CaFCl (P63/mmc)
functional: PBE+D3
hole conductivity effective mass (directional harmonic mean): 1.391 m0

Ge2SiN4 (Cc), +2.25% shear strain between [010] and [001]
functional: r2SCAN
remark: doubtful
hole conductivity effective mass (directional harmonic mean): 1.398 m0

Ba3S2Se (P-6m2)
functional: PBEsol
hole conductivity effective mass (directional harmonic mean): 1.762 m0
isotropic shear modulus μ (Hill approximation): 22.21 GPa
Young's modulus E in the Hill approximation: 56.91 GPa
elastic stiffness c11: 66.50 GPa
elastic stiffness c12: 31.24 GPa

Ca2SbTaO6 (I4/m), at 2 GPa
functional: r²SCAN+D3(BJ)
hole conductivity effective mass (directional harmonic mean): 0.363 m0

Li2BaTa2O7 (I4/mmm), -0.75% uniaxial strain along [110]
functional: vdW-DF-cx
hole conductivity effective mass (directional harmonic mean): 1.374 m0

PbHg4Se5 (Imm2)
functional: vdW-DF2
hole conductivity effective mass (directional harmonic mean): 1.715 m0

Sr2SnS4 (Ama2), +2% uniaxial strain along [100], other dimensions held
functional: r2SCAN
hole conductivity effective mass (directional harmonic mean): 1.317 m0
energy relative to the unstrained structure: 1.639 meV per atom
longitudinal stress in uniaxial tension (+) or compression (−): 1.026 GPa

natrite (Na2CO3), +1.5% biaxial strain in the (001) plane
functional: PBEsol
remark: doubtful
hole conductivity effective mass (directional harmonic mean): 3.247 m0

ScAl3O6 (Cm)
functional: PBE
hole conductivity effective mass (directional harmonic mean): 0.797 m0

TaNbO5 (P2/m)
functional: PBEsol
remark: doubtful
hole conductivity effective mass (directional harmonic mean): 4.913 m0

GaAl5P6 (Cm), -2.4% uniaxial strain along [010]
functional: PBEsol
hole conductivity effective mass (directional harmonic mean): 0.317 m0
energy relative to the unstrained structure: 4.784 meV per atom
longitudinal stress in uniaxial tension (+) or compression (−): -3.154 GPa

BiSbSeTe2, freestanding sheet, +4.5% uniaxial strain in its plane, at right angles to a shortest lattice vector, other dimensions held
functional: r2SCAN
hole conductivity effective mass (directional harmonic mean): 0.457 m0
energy relative to the unstrained structure: 12.86 meV per atom
uniaxial membrane stress (negative in compression): 2.870 N/m

ordered Hf0.4Zr0.6O2 (R-3m), at 5 GPa
functional: PBE
hole conductivity effective mass (directional harmonic mean): 0.726 m0

AlInGa4P4As2 (Cm), -2% biaxial strain in the (100) plane
functional: r2SCAN
hole conductivity effective mass (directional harmonic mean): 0.234 m0

H4MnO2Br2 (C2/m), +1% uniaxial strain along [010]
functional: r²SCAN+rVV10
remark: not the ground state; doubtful
hole conductivity effective mass (directional harmonic mean): 1.584 m0

ordered W0.5Mo0.5SSe (P3m1), +1% biaxial strain in the (0001) plane
functional: GLLB-SC
hole conductivity effective mass (directional harmonic mean): 0.725 m0